Simulation summary

MgS$_{1-x}$Te$_x$ (x = 0.375)/Hg$_{0.375}$Cd$_{0.625}$S$_{0.9375}$Se$_{0.0625}$ heterojunction, coherently strained to (001)-oriented InP
functional: HSE06 + spin-orbit coupling
electron barrier from the first layer into the second: -1.849 eV
hole barrier from the first layer into the second: 0.447 eV
calculated first layer's gap: 2.732 eV
calculated second layer's gap: 1.330 eV

zinc oxide (10$\bar{1}$0) with a ZrCu$_5$ overlayer
functional: r2SCAN with HSE06 band edges
remark: this method failed its lab check
electron barrier: -0.21 eV
hole barrier: 2.71 eV

hafnium oxide (001) (tetragonal zirconia type) covered by silver(001)
functional: r2SCAN+rVV10
spacing: 2.17 Å

HoAuSn(100)/AgCd$_2$GaS$_4$(100) heterostructure
functional: r2SCAN+rVV10 with HSE06 band edges
remark: 4f levels left out
valence offset (film less substrate): 2.00 eV
conduction offset (film less substrate): -0.19 eV

indium(001)/ML h-BN junction
functional: r2SCAN+rVV10 with HSE06 band edges
electron barrier: 2.541 eV
hole barrier: 3.08 eV

film of K$_2$MgH$_4$(001) on calcium hydride iodide (001)
functional: r2SCAN+rVV10
work of separation: 0.18 J/m²
shortest distance across: 3.84 Å
interface dipole: -0.03 eV

film of hexagonal yttrium disilicide (11$\bar{2}$0) on CaZn$_2$As$_2$(0001)
functional: r2SCAN+rVV10
remark: this method failed a lab check: work of separation
work of separation: 1.33 J/m²

gallium nitride channel with an amorphous Hf$_{0.6}$Sm$_{0.4}$O$_{1.8}$ dielectric
functional: r2SCAN with hybrid band edges
remark: a learned potential made the glass; this method failed a lab check: barrier for electrons; 4f levels left out
electron barrier: 1.666 eV

film of cubic boron nitride (100) on gadolinium titanate (100)
functional: r2SCAN+rVV10
work of separation: 3.09 J/m²
shortest distance across: 1.43 Å
interface dipole: 3.11 eV

KTaO3/Ba0.5Sr0.5Hf0.75Ti0.25O3 on KTaO3(001)
functional: a dielectric-dependent hybrid + spin-orbit coupling
hole barrier from the first layer into the second: 0.129 eV
calculated first layer's gap: 3.775 eV
calculated second layer's gap: 4.690 eV

film of ditantalum nitride (10$\bar{1}$0) on zirconium nitride (100)
functional: r2SCAN+rVV10
work of separation: 2.84 J/m²
shortest distance across: 2.20 Å
contact potential: 2.14 eV

film of trichromium silicide (110) on dimolybdenum nitride (101)
functional: r2SCAN+rVV10
work of separation: 5.80 J/m²
shortest distance across: 2.01 Å
contact potential: 0.57 eV

cadmium sulfide (000$\bar{1}$) with a Pt$_3$In overlayer
functional: DFT (r2SCAN)
interface energy: 0.77 J/m²

silicon(110) with a TaV$_2$ overlayer
functional: r2SCAN with HSE06 band edges
remark: this method failed its lab check
electron barrier: 0.40 eV
hole barrier: 0.72 eV

Zr$_3$Sr/amorphous alumina
functional: DFT (r2SCAN)
remark: a learned potential made the glass
work function of the parted electrode: 2.511 eV
unrelaxed work of separation: 2.265 J/m²

CsCuO(100)/K$_2$PtS$_2$(001) heterostructure
functional: r2SCAN+rVV10 with HSE06 band edges
valence offset (film less substrate): -0.09 eV
conduction offset (film less substrate): -0.31 eV

Pnnm PtGe2(110) on F-43m InP(110)
functional: r2SCAN+rVV10 with HSE06 band edges
remark: this method failed a lab check: a barrier's change between two metals on one substrate
electron barrier: 0.39 eV
hole barrier: 0.99 eV

NiSi$_{0.5}$Ge$_{0.5}$(10$\bar{1}$)/Si$_{0.5}$Ge$_{0.5}$(111) interface with Te substituted for Ge or Si, 1.88×10¹⁴ per cm²
functional: hybrid DFT (HSE06)
remark: an idealized interface; the same calculation in r2SCAN failed its lab check
electron barrier: 0.42 eV
hole barrier: 0.50 eV

Pm-3m HoTl(110) on P4mm BaTiO3(100)
functional: r2SCAN+rVV10 with HSE06 band edges
remark: this method failed a lab check: a barrier's change between two metals on one substrate; 4f levels left out
electron barrier: 0.03 eV
hole barrier: 3.26 eV

TaN-terminated ε-Fe2N-type ditantalum nitride ($\bar{1}$2$\bar{1}$1) covered by niobium(110)
functional: r2SCAN+rVV10
work of separation: 4.19 J/m²
work of adhesion (at most twice the metal's surface energy): 4.19 J/m²
contact angle: 46 degrees
spacing: 2.17 Å

Pm-3m LaAlO3(110) on P-4m2 InGaSb2(100) [zincblende (110)]
functional: r2SCAN+rVV10 with HSE06 band edges
valence offset (film less substrate): -3.33 eV
conduction offset (film less substrate): 1.43 eV

SrHfO3/KNbO3 on CaHfO3(001)
functional: a dielectric-dependent hybrid + spin-orbit coupling
remark: this method failed a lab check: barrier for electrons
electron barrier from the first layer into the second: -3.059 eV

SrCaGe(001)/aluminum fluoride (0001) heterostructure
functional: r2SCAN+rVV10 with HSE06 band edges
valence offset (film less substrate): 8.25 eV
conduction offset (film less substrate): -1.64 eV

film of Ga$_2$AsP(100) [zincblende (110)] on BaMg$_2$As$_2$(0001)
functional: r2SCAN+rVV10
work of separation: 0.89 J/m²
shortest distance across: 2.45 Å
interface dipole: 1.40 eV